Computed values

triclinic La₂W₂O₉, substitutional Pb on the La site (site 2 of 2), 1/4 substitution by WC (remark: doubtful: it includes the strain energy of another functional's geometry) → ΔE_sub 8.1 eV
alpha-B, Pt at a substitutional site (7-fold site), 1/48 substitution by DFT-LDA (remark: doubtful: it includes the strain energy of another functional's geometry) → ΔE_sub 3.0 eV
hexagonal MnCoGe, substitutional Pd on the Co site, 1/12 substitution by GAM (remark: doubtful: it includes the strain energy of another functional's geometry) → ΔE_sub 0.0 eV
Na₂ZrSe₃ (C2/m, no. 12), substitutional Ca on the Na site (site 1 of 3), 1/12 substitution by PET-OMat-S (machine-learned potential) → ΔE_sub -1.4 eV
delta-Pd₂Al₃, substitutional Hf on the Al site (6-fold site), 1/27 substitution by GGA-PBEsol → ΔE_sub 1.0 eV
CrIr₅ (P4/mmm, no. 123), substitutional Ni on the Ir site (site 2 of 3), 1/45 substitution by SevenNet-l3i5 (machine-learned potential) → ΔE_sub -0.2 eV
Sr₂MgAu₄Ge₃ (C222, no. 21), substitutional Sn on the Ge site (4-fold site), 1/9 substitution by MACE-MPA-0 (machine-learned potential) → ΔE_sub -0.3 eV
Rh₆Al₂B (Fm3̄m, no. 225), substitutional Sn on the Al site, 1/8 substitution by OFR2 (remark: doubtful: it includes the strain energy of another functional's geometry) → ΔE_sub 0.5 eV
Ba₄GeTeI₂ (P2/m, no. 10), substitutional N on the Ge site, 1/4 substitution by r²SCAN → ΔE_sub 0.7 eV
Sc₃Rh₂In₃ (P6̄2m, no. 189), substitutional Sn on the In site, 1/9 substitution by GGA-PBEsol → ΔE_sub -0.4 eV
monoclinic wolframite ScNbO₄, substitutional Hf on the Sc site, 1/4 substitution by DFT-LDA (remark: doubtful: it includes the strain energy of another functional's geometry) → ΔE_sub 0.8 eV
Pt₄SSe₅Te₂ (P3m1, no. 156), substitutional Cl on the Se site (site 1 of 5), 1/15 substitution by HSE (remark: doubtful: it includes the strain energy of another functional's geometry) → ΔE_sub 0.7 eV
PtNiCuAl₃ (P3m1, no. 156), substitutional Cd on the Cu site, 1/6 substitution by r²SCAN → ΔE_sub 1.8 eV
ScZrP2 (R-3m), Hf substituting for Zr, 1 in 7 by PET-OMat-S (machine-learned potential) → ΔE_sub 0.2 eV
Mg2Si (Fm-3m), Se substituting for Si, 1 in 16 by vdW-DF (remark: doubtful: it includes the strain energy of another functional's geometry) → ΔE_sub -0.8 eV
TaMo3 (P4/mmm), V substituting for Mo (site 1 of 4), 1 in 24 by r²SCAN → ΔE_sub 0.3 eV
InGeTe (R3̄m, no. 166), substitutional Pb on the In site, 1/8 substitution by r2SCAN+D3(BJ) → ΔE_sub 1.1 eV
SrAl4O7 (C2/c), Rb substituting for Sr, 1 in 4 by HSE → ΔE_sub 5.7 eV
Sn₆Ge₅Si (P3m1, no. 156), substitutional Ga on the Ge site (site 2 of 5), 1/15 substitution by PET-OMat-S (machine-learned potential) → ΔE_sub -0.1 eV
AgHg₂GaSe₄ (I4̄2m, no. 121), substitutional In on the Hg site, 1/8 substitution by PET-MAD-S 1.6 (machine-learned potential) → ΔE_sub -0.9 eV
YRhAuAg (Pmmm, no. 47), substitutional Li on the Ag site, 1/8 substitution by GGA-PBEsol → ΔE_sub -0.2 eV
RhBiSe (P2₁3, no. 198), substitutional Ru on the Rh site, 1/8 substitution by DFT-LDA (remark: doubtful: it includes the strain energy of another functional's geometry) → ΔE_sub 1.0 eV
NiAs-type PdTe, substitutional Mg on the Pd site, 1/16 substitution by optB88-vdW (remark: doubtful: it includes the strain energy of another functional's geometry) → ΔE_sub -0.6 eV
TiNbMo6 (P4/mmm), W substituting for Mo (site 2 of 3), 1 in 24 by GAM → ΔE_sub 0.0 eV